DFT results

Calculations on a Zn atom (neighbours O at 1.93, 2.02, 2.02 and 2.03 Å; nearest metal In at 2.94 Å; 2.39 Å from the defect) at an O vacancy (charge +2; the missing O was bonded to 2 Ga and 1 Zn; nearest metals Ga at 2.3 Å, Zn at 2.4 Å, Ga at 2.4 Å, Ga at 3.1 Å and In at 3.5 Å) in InGaZnO₄ with an amorphous structure with HSE06 on r2SCAN geometries (remark: such values missed their lab check; a learned potential made the glass) yield a quadrupole coupling C_Q of ⁶⁷Zn of 36.7 MHz and a field-gradient asymmetry η of 0.24.